SnIrS4 in C2/m, 119Sn Mössbauer resonance
functional: r²SCAN+rVV10
Sn isomer shift relative to CaSnO3 or SnO2: 1.57 mm/s
quadrupole splitting ΔEQ of Sn: 0.61 mm/s
electric field gradient Vzz at Sn: -6.73 ×10²¹ V/m²
asymmetry parameter of the electric field gradient at Sn: 0.78

SmTe2 in P4/nmm
functional: r²SCAN+rVV10
intensity reflection coefficient at 450 nm: 37 %
intensity reflection coefficient at 550 nm: 26 %
intensity reflection coefficient at 633 nm: 28 %
intensity reflection coefficient at 650 nm: 29 %

CaMgIr in P-62m
functional: r2SCAN
CIE 1976 lightness: 78
CIELAB red-green coordinate a*: 4
yellowness (b*): 1
C* value in CIELAB color space: 4

La2MgAl2 in P4/mbm
functional: r2SCAN
intensity reflection coefficient at 450 nm: 58 %
intensity reflection coefficient at 550 nm: 58 %
intensity reflection coefficient at 633 nm: 56 %
intensity reflection coefficient at 650 nm: 56 %

Y8RhGa3 in P63mc
functional: r2SCAN
electric field gradient Vzz at Rh: 5.18 ×10²¹ V/m²
asymmetry parameter of the electric field gradient at Rh: 0.00
electric field gradient Vzz at Ga: 3.77 ×10²¹ V/m²
asymmetry parameter of the electric field gradient at Ga: 0.57
unsigned quadrupole coupling constant (QCC) of Ga: 15.6 MHz
Ga NQR frequency ν_NQR (highest line): 8.20 MHz

Ce4N2S3 in C2/m
functional: r2SCAN
Ce 5d partial density of states at the Fermi level per eV per Ce atom: 0.13
Ce 4f partial density of states at the Fermi level per eV per Ce atom: 1.31
N 2p partial density of states at the Fermi level per eV per N atom: 0.014
S 3p partial density of states at the Fermi level per eV per S atom: 0.014

CsK2Na3Cl6 in C2/m
functional: r²SCAN+rVV10
number of electrons in occupied 5p states per Cs atom: 6.0
barycentre of the filled part of the Cs 5p band referenced to the valence band edge Ev: -5.97 eV
number of electrons in occupied 3p states per K atom: 6.0
barycentre of the filled part of the K 3p band referenced to the valence band edge Ev: -11.25 eV
number of electrons in occupied 3p states per Cl atom: 5.8
barycentre of the filled part of the Cl 3p band referenced to the valence band edge Ev: -0.70 eV

Ba2Ni2Cu in R-3m
functional: r²SCAN+rVV10
number of electrons in occupied 5p states per Ba atom: 6.0
centre of gravity of the occupied Ba 5p states with respect to the Fermi energy: -14.33 eV
number of electrons in occupied 3d states per Ni atom: 9.0
centre of gravity of the occupied Ni 3d states with respect to the Fermi energy: -1.76 eV
number of electrons in occupied 3d states per Cu atom: 9.8
centre of gravity of the occupied Cu 3d states with respect to the Fermi energy: -3.13 eV

Ru2HfIn in P4/mmm
functional: r2SCAN
average interband ε₂ between 800 and 2500 nm: 13

ZrPtIn5 in P4/mmm
functional: r2SCAN
unscreened Drude ħω_p: 4.98 eV
smallest eigenvalue of the unscreened plasma frequency tensor: 3.63 eV
lowest plasmon excitation energy: 12.25 eV
solar-weighted absorptance of an optically thick sample: 38 %
T_lum (film thickness 10 nm): 18 %
width of the energy range where the principal components of Re ε differ in sign: 0.00 eV

LiGdPdSn in F-43m
functional: r2SCAN
nearest-neighbour bond length d(Gd–Pd): 2.92 Å
nearest-neighbour bond length d(Li–Gd): 2.92 Å
nearest-neighbour bond length d(Li–Sn): 2.92 Å

V3Se4 in C2/m
functional: r2SCAN
stiffness coefficient c46: 9.3 GPa

ZnGeF4 in P-1
functional: r²SCAN+rVV10
in-plane electron effective mass: 0.78 mₑ
density-of-states mass of conduction electrons: 0.79 mₑ
conduction band effective density of states Nc at 300 K: 1.8e+19 cm^-3
energy of the next conduction band above the lowest one: 0.88 eV
effective mass (holes): 2.9 mₑ
hole eff. mass (in-plane): 2.3 mₑ

SrCa2Ga2Al2 in R-3m
functional: r2SCAN
real part of the relative permittivity at 633 nm: 12
imaginary part of the dielectric function at 633 nm: 39

Rb2PbHf3O8 in R3m
functional: r2SCAN
convex hull distance ΔE_hull: 62 meV atom⁻¹
atomisation energy per atom: 6.22 eV atom⁻¹
calculated density: 7.04 g/cm³
formation energy E_f calculated with spin–orbit coupling (SOC): -2.904 eV atom⁻¹

CoRh3 in P63/mmc
functional: r2SCAN
cell volume per atom: 13.2 A^3/atom

Sr3CuPtO6 in C2/c
functional: r2SCAN
ratio of bulk modulus to shear modulus: 1.96
compressional wave velocity: 5.18 km/s
S-wave velocity VS: 2.86 km/s
average elastic wave velocity vm: 3.18 km/s
T_Debye: 395 K
lower limit of lattice thermal conductivity: 1.1 W/(m K)

α-Ti3AlC2
functional: r2SCAN
plasma frequency: 3.27 eV
rms electron group velocity at EF: 4.21 ×10⁵ m/s
ρλ: 20.3 ×10⁻¹⁶ Ω m²
ωp,min: 1.67 eV
ωp,max: 3.83 eV
best-axis ρλ: 15.1 ×10⁻¹⁶ Ω m²

PdPt3Ge2 in Pmc21
functional: r2SCAN
plasma frequency: 3.83 eV
rms electron group velocity at EF: 7.16 ×10⁵ m/s
ρλ: 24.7 ×10⁻¹⁶ Ω m²
ωp,min: 2.82 eV
ωp,max: 4.49 eV
best-axis ρλ: 18.2 ×10⁻¹⁶ Ω m²

Pt2AuIn2 in P4/mbm
functional: r2SCAN
nearest-neighbour bond length d(Pt–In): 2.69 Å
nearest-neighbour bond length d(Pt–Au): 2.83 Å

Bi2MnSe4 in C2/m
functional: r²SCAN+rVV10
mean Bi Bader volume: 23.9 Å³
mean Mn Bader volume: 12.8 Å³
mean Se Bader volume: 31.7 Å³

CsAgPSe3 in P21/c
functional: r²SCAN+rVV10
stiffness coefficient c11: 44.2 GPa
stiffness coefficient c12: 9.5 GPa
stiffness coefficient c13: 14.6 GPa
stiffness coefficient c22: 30.3 GPa
stiffness coefficient c23: 16.2 GPa
stiffness coefficient c33: 22.8 GPa

Ba2InMoO6 in I4/mmm
functional: r²SCAN+U shifted to the HSE06 gap
static refractive index n(0): 2.19
high-frequency relative permittivity: 4.78
refractive index at 589 nm: 2.25
birefringence in the long-wavelength limit: 0.078
birefringence at 589 nm: 0.113
direct absorption onset at α = 1 μm⁻¹: 3.28 eV

Zr4Ag3 in I4/mmm
functional: r2SCAN
resistivity–mean free path product along the worst axis: 31.6 ×10⁻¹⁶ Ω m²

NaLuAs2O7 in C2
functional: r²SCAN shifted to the HSE06 gap
static refractive index n(0): 1.70
high-frequency relative permittivity: 2.89
refractive index at 589 nm: 1.72
birefringence in the long-wavelength limit: 0.022
birefringence at 589 nm: 0.021
Abbe number: 53

Rb3Sr(BO3)2 in P-3m1
functional: r2SCAN
remark: elastically unstable
stiffness coefficient c11: 103 GPa
stiffness coefficient c12: 38.0 GPa
stiffness coefficient c13: 19.2 GPa
stiffness coefficient c33: 34.9 GPa
stiffness coefficient c44: -2.4 GPa
stiffness coefficient c14: 0.4 GPa

Ni4AuN in C2/c
functional: r2SCAN
ΔHf: 0.05 eV atom⁻¹

ZrTi2Ni3PdAs4 in Pm
functional: r2SCAN
plasma frequency: 0.98 eV
rms electron group velocity at EF: 1.90 ×10⁵ m/s
ρλ: 107 ×10⁻¹⁶ Ω m²
ωp,min: 0.78 eV
ωp,max: 1.08 eV
best-axis ρλ: 89.7 ×10⁻¹⁶ Ω m²

Ag8SnTe6 in Pmn21
functional: r²SCAN+rVV10
density-of-states mass of conduction electrons: 0.19 mₑ
conduction band effective density of states Nc at 300 K: 2.2e+18 cm^-3
energy of the next conduction band above the lowest one: 0.42 eV
effective mass (holes): 0.71 mₑ
mdh*: 0.93 mₑ
valence-band effective DOS at 300 K: 2.3e+19 cm^-3

AgGa2AsSe2 in I-4m2
functional: r²SCAN+rVV10
ratio of bulk modulus to shear modulus: 2.78
compressional wave velocity: 4.14 km/s
S-wave velocity VS: 2.04 km/s
average elastic wave velocity vm: 2.29 km/s
T_Debye: 237 K
lower limit of lattice thermal conductivity: 0.55 W/(m K)

PaSn4S7 in Cm
functional: r²SCAN+rVV10
number of electrons in occupied 6d states per Pa atom: 2.7
number of electrons in occupied 5f states per Pa atom: 1.6
centre of gravity of the occupied Pa 5f states with respect to the Fermi energy: -2.53 eV
number of electrons in occupied 5s states per Sn atom: 1.8
centre of gravity of the occupied Sn 5s states with respect to the Fermi energy: -6.04 eV
number of electrons in occupied 5p states per Sn atom: 1.7

CuAuAl2Se4 in I-42m
functional: r2SCAN
valence-band separation Ev1 − Ev2: 0.00 eV